Simulation summary

Q: What does HSE give for tetragonal Ba-In-Al compound BaIn$_6$Al$_2$ [P4/mmm]?
A: The calculated E$_g$ is 0.00 eV.

Q: What does GGA-PBEsol give for AlGa3S6 [Cm]?
A: The calculated E$_g$ is 2.49 eV.